crystal	system	theory	remark	result
cluster of 6 W atoms on Ir(111)	most stable isomer not lying flat on the surface	r2SCAN+rVV10	-	closest W···W contact within the cluster 2.42 Å; d_min(Ir_surf) 2.50 Å; cluster net charge from Bader analysis 2.70 e; Hirshfeld-partitioned net spin moment on the supported cluster 0.0 Bohr magnetons; adhesion energy from a single-point free-cluster reference at the supported geometry (positive if bound) 21.29 eV
tungsten cluster (n = 2) on a bare TaN(100) substrate in the distorted cubic phase	most stable of the structures adsorbed flat	GGA-PBEsol	a soft, vacancy-free slab, unlike the real crystal	closest W···W contact within the cluster 2.38 Å; d_min(N_surf) 1.95 Å; cluster net charge from Bader analysis 0.08 e; Hirshfeld-partitioned net spin moment on the supported cluster 0.0 Bohr magnetons; adhesion energy from a single-point free-cluster reference at the supported geometry (positive if bound) 7.96 eV